Simulation summary

tetragonal (P42/nmc) Hf0.5Zr0.5O2 with C on 3.12% of the anion sites and compensating vacancies on 3.12% of the O sites (stress-free, one quasi-random Hf16Zr16C2O60 cell) was studied in HSE06 on r²SCAN+rVV10 geometries (remark: not checked against measurements), where its highest occupied electronic level measured from that of the polar Pca2_1 structure, with energies lined up at the anions equals -0.05 eV and its ΔE_CBM vs polar Pca21 phase (anion alignment) equals 0.55 eV.